Formula; Case; Functional; Remark; Result
hydroxylated α-Al2O3(0001) (15.3 bridging OH nm⁻²); reaction O-H* + Ti(OMe)4 → O-Ti(OMe)3* + MeOH (first ligand exchange), 1.37 nm² supercell; r²SCAN+rVV10; charges from the smooth valence density; "net Bader charge of the reacting H at the TS 0.65 e; net Bader charge of the reacting Ti at the TS 2.28 e"
β-Si3N4(0001) with 6.0 NH2 and 6.0 NH per nm²; "reaction N-H* + SiH3(NsBu2) → N-SiH3* + HNsBu2 (first ligand exchange; NsBu2 = di-sec-butylamido), 1.50 nm² cell"; r²SCAN+rVV10; charges from the smooth valence density; "net Bader charge of the reacting H at the TS 0.49 e; net Bader charge of the reacting Si at the TS 2.75 e"
hydroxylated monoclinic ZrO2(-111) with 2.3 terminal OH, 2.3 bridging OH and 2.3 H2O per nm²; reaction O-H* + InMe3 → O-InMe2* + CH4 (first ligand exchange), 1.33 nm² surface cell; r²SCAN+rVV10; -; "Bader charge on the reacting H atom in the transition state 0.46 e; Bader charge on the reacting In atom in the transition state 1.42 e; Bader charge on the reacting C atom in the transition state -0.46 e"